Calculated properties

Ge2Si2WZr (C2) / DFT (PBEsol) / density of states within about 0.2 eV of the Fermi level 0.347 states/eV per atom
Co3Ir3W2 (Amm2) / DFT-LDA / net moment 0.00 μB per atom
Ta3V (P2/m), -1.6% biaxial strain in the (001) plane / PET-OMAD-S (machine-learned potential) / volume 16.5 Å³ per atom
B4Co5Fe3 (Amm2) / PET-OMat-S (machine-learned potential) / shear modulus (Hill average) 123.1 GPa / Young's modulus (Hill average) 315.8 GPa
SSe3W2 (Pmn21) / PBE0@PBE / computed smallest direct gap 2.287 eV
KGdSn2O6 (P4/mmm) / DFT (PBEsol) / volume 13.1 Å³ per atom
BCoNi (Fmmm) / SevenNet-0 (machine-learned potential) / lowest optical phonon at the zone centre (negative if imaginary) -194.9 cm⁻¹
As2B2GaP (Amm2) / r²SCAN+rVV10 / computed smallest direct gap 0.634 eV